Task: estimate the DFT-HSE06 result for Ca2MgRu2 (No. 71) (remark: without LO-TO splitting).
Answer: highest-frequency Γ mode without LO–TO splitting 322 cm⁻¹

Q: What does SG4 give for VMo3 (Fm-3m) (remark: without LO-TO splitting)?
A: The highest-frequency Γ mode without LO–TO splitting is 282 cm⁻¹.

Task: estimate the DFT (LDA) result for MgCd2HgTe4 (No. 156).
Answer: formation enthalpy -0.43 eV/atom

Task: estimate the optB88-vdW result for Ta3Cr5 (No. 65).
Answer: near-Fermi-level density of states (DOS, window half-width ≈ 0.2 eV) 0.642 states/eV per atom